Computed values

## HgZnAsBr [Pmma]
HSE results
calculated energy gap: 2.29 eV

## PdN6O14 [P21/c]
HSE results
calculated energy gap: 2.08 eV

## BaSi6ON8 [Imm2]
HSE results
calculated energy gap: 5.62 eV

## SrZnAsF [P4/nmm]
HSE results
calculated energy gap: 1.50 eV

## La2GaTe [Cmcm]
r²SCAN results
calculated energy gap: 0.00 eV

## ilmenite NaBiO3
DD-RSH-CAM with spin-orbit coupling results
calculated energy gap: 3.59 eV
experimental value: band gap 2.62 eV

## Ca2GaAl [Cmcm]
r²SCAN results
calculated energy gap: 0.00 eV

## NdTm3S6 [P21/m]
HSE results
remark: 4f levels left out
calculated energy gap: 1.79 eV

## HfTeO5 [P21/c]
HSE results
calculated energy gap: 4.16 eV

## NaSi2N3 [Cmc21]
an optimally tuned hybrid results
calculated energy gap: 6.70 eV

## Tb2CBr2 [R-3m]
r2SCAN+D4 results
remark: 4f levels left out
calculated energy gap: 1.06 eV

## ThPt2Al2 [P4/nmm]
r²SCAN results
calculated energy gap: 0.00 eV